DFT results

CdI2-type hafnium diselenide, temperature: 300, doping: 20 by r2SCAN with spin-orbit coupling => inertial (conductivity) effective mass at 300 K with 10²⁰ electrons/cm³ 0.54 m_0, power factor S²σ at optimal electron doping at 300 K for a relaxation time of 10 fs 25.2 μW/(cm K²), peak thermoelectric power factor (PF) for electrons along the most favorable axis at 300 K with a constant relaxation time of 10 fs 37.8 μW/(cm K²), conductivity effective mass at a hole concentration of 10²⁰ cm⁻³ and 300 K 0.49 m_0, maximum p-type power factor at 300 K (τ = 10 fs) 8.4 μW/(cm K²), p-type PF_max (best axis, 300 K, τ = 10 fs) 8.5 μW/(cm K²)